Simulation summary

With r²SCAN, we obtain for Ca<sub>6</sub>Zn<sub>2</sub>Al (Immm, #71) a B<sub>0</sub> of 28 GPa. With r²SCAN, we obtain for LaRu2AsP (I4mm) a B<sub>0</sub> of 118 GPa. Calculations on Co2NiPt6 (Fmmm) with r²SCAN yield a B<sub>0</sub> of 241 GPa. Calculations on HfZrSi (P-62m) with r²SCAN yield a B<sub>0</sub> of 139 GPa.